ScNi5Ge2 (Immm) by DFT-r2SCAN -> number of electrons in occupied 3d states per Sc atom 1.9, occupied Sc 3d band center relative to the Fermi level -2.37 eV, number of electrons in occupied 3d states per Ni atom 8.9, occupied Ni 3d band center relative to the Fermi level -2.12 eV, number of electrons in occupied 4s states per Ge atom 1.5, occupied Ge 4s band center relative to the Fermi level -9.82 eV
Ra2PbThO6 (R-3) by r²SCAN shifted to the HSE06 gap + SOC -> long-wavelength index of refraction 2.07, high-frequency relative permittivity 4.28, refractive index at 589 nm 2.13, long-wavelength birefringence 0.011, optical birefringence at 589 nm 0.012, Abbe number Vd 24
SrAu9In2 (R-3m) by DFT-r2SCAN -> average atomic basin volume of strontium from Bader analysis 18.6 Å^3, average atomic basin volume of gold from Bader analysis 20.8 Å^3, average atomic basin volume of indium from Bader analysis 21.5 Å^3
HfVCAs (P-3m1) by DFT-r2SCAN -> calculated band gap in the presence of spin-orbit coupling 0.00 eV